First-principles data

| crystal | symmetry | method | remark | result |
|---|---|---|---|---|
| HAlO2 | Pmn21 | HSE06@PBE | - | calculated Eg 7.52 eV |
| C1 Ge1 Si1 Sn1 | R3m, rhombohedral | SCAN | - | calculated Eg 0.00 eV |
| Al3 Co1 | P4/mmm, tetragonal | PET-OMat-S (machine-learned potential) | without LO-TO splitting | highest phonon wavenumber at q = 0 (without LO–TO splitting) 296 cm^-1 |
| C1 Ge1 Sn2 | P-4m2, tetragonal | DFT-PBE | - | E_form 0.63 eV/atom |
| N2 W1 | P63/mmc, hexagonal | DFT-PBEsol | - | E_form -0.73 eV/atom |
| C1 Se2 | Ima2, orthorhombic | DFT-PBE | doubtful: it includes the strain energy of another functional's geometry | E_form 0.76 eV/atom |
| A15 Mo3Pt | - | DFT (LDA) | - | Fermi-level density of states 0.848 states/eV per atom |
| Al1 Ga1 In2 N4 | I-4, tetragonal | PBE+D3(BJ) | - | average volume per atom 13.2 Å³ per atom |